{"compound": "water-solvated [VOF(OH)₂] complex", "system": "tetrahedral, singlet", "method": "B3LYP-D4/C-PCM with no outer waters", "d(V–F) [Å]": 1.768, "length of the terminal V–oxo bond [Å]": 1.570, "V–O(hydroxide) bond distance [Å]": 1.756}